First-principles data

dissociation of adsorbed HCOOH into adsorbed CHOH and O on CO-precovered Ru(0001) (5.9 CO per nm²), 1.02 nm² surface supercell by RPBE//rev-vdW-DF2 (remark: any barrier to entering the layer is left out) → energy of the activated complex relative to the reactant in the gas phase 1.25 eV
HCOOH* → HCO* + OH* on Mo(110) precovered with 5.3 Br atoms/nm², 1.12 nm² surface supercell by r2SCAN+rVV10//rev-vdW-DF2 (remark: the same calculation in rev-vdW-DF2 missed its lab check on clean surfaces' barriers; the layer rearranges into a higher form than its reference, and a lower one may exist; any barrier to entering the layer is left out) → energy of the activated complex relative to the reactant in the gas phase -1.02 eV
reaction Rh(cod)(Cp)* → Rh(cyclo[CH2CH2CHCHCH2CHCHCH])(Cp)* + H* on Rh(111), cod: 1,5-cyclooctadiene by RPBE//rev-vdW-DF2 → energy of the activated complex relative to the reactant in the gas phase 1.08 eV